Calculated properties

We ran rev-vdW-DF2 on an ordered monolayer of the sulfonic acid C6H6O3S (R-SO3H → RSO3* + ½ H2, R = phenyl) on bare (111)-oriented gold surface (packing density 4.58 molecules/nm², 2 per supercell) (remark: this kind of calculation missed its lab check; without the herringbone reconstruction) and found that its monolayer thickness (from the uncoated surface's top atom to the molecules', not counting H) is 7.2 Å.